Computed values

1. IrAlF6 [R-3, No. 148], neutral F vacancy defect, 32-atom supercell, referenced to the pure elements: r2SCAN formation energy 4.94 eV
2. Ag7Al [P-1, No. 2], neutral Ag vacancy defect (site 3 of 4), supercell of 24 atoms, under silver-rich conditions: r2SCAN+rVV10 formation energy 0.90 eV
3. BaTiF5 [C2/c, No. 15], neutral H in an interstitial position, 42-atom supercell, referenced to the pure elements: PBEsol formation energy 0.50 eV
4. Pd2AuTe6 [P-31m], neutral H interstitial, 27-atom cell, from the pure elements: SOGGA11 (remark: doubtful: it includes the strain energy of another functional's geometry) formation energy 1.22 eV
5. YCu4Ga8 [C2/m, No. 12], neutral C in an interstitial position, 26-atom supercell, referenced to the pure elements: r2SCAN+D3(BJ) formation energy 2.26 eV
6. Ca2AlO4 [I4/mmm], neutral O vacancy (next to 2 Al), 35-atom cell, from the pure elements: PBEsol formation energy -0.24 eV
7. SrRhO6At [P312, No. 149], neutral interstitial At, 27-atom supercell, referenced to the pure elements: BEEF-vdW formation energy 3.88 eV
8. Rh3InPbS2 [R-3m, No. 166], neutral Rh on the S site, 28-atom supercell, referenced to the pure elements: HSE06 (remark: doubtful: it includes the strain energy of another functional's geometry) formation energy 2.77 eV
9. GeSi13 [R3], neutral Cu interstitial, 28-atom cell, Si-rich: r2SCAN formation energy 1.72 eV
10. ordered InGaS1.5Se1.5 [Cm, No. 8], neutral In vacancy defect (5-fold site), 30-atom supercell, referenced to the pure elements: HSE06+D3(BJ) (remark: doubtful: it includes the strain energy of another functional's geometry) formation energy 3.27 eV
11. Pb4SnS5 [C2/m, No. 12], neutral S vacancy defect (site 3 of 3), 30-atom supercell, referenced to the pure elements: vdW-DF3-opt1 (remark: doubtful: it includes the strain energy of another functional's geometry) formation energy 2.40 eV
12. Sc2AgAl2 [P4/mbm], neutral Al interstitial, 30-atom cell, from the pure elements: LDA (remark: doubtful: it includes the strain energy of another functional's geometry) formation energy -0.76 eV
13. Y2Pd4Ga3Ge [P-4m2, No. 115], neutral Pd on the Ga site (4-fold site), 30-atom supercell, referenced to the pure elements: r2SCAN formation energy 0.47 eV
14. ZrRhAs [F-43m, No. 216], neutral Zr vacancy defect, 24-atom supercell, referenced to the pure elements: AM05 (remark: doubtful: it includes the strain energy of another functional's geometry) formation energy 5.04 eV
15. ordered CaRh2In0.5Ga1.5 [P-4m2, No. 115], neutral Ga vacancy defect (5-fold site), 30-atom supercell, referenced to the pure elements: N12 (remark: doubtful: it includes the strain energy of another functional's geometry) formation energy 2.35 eV
16. V3CoNi2Si3 [P3m1, No. 156], neutral Ni vacancy defect (next to 1 Si and 7 V), 36-atom supercell, referenced to the pure elements: SevenNet-0 (machine-learned potential) formation energy 1.02 eV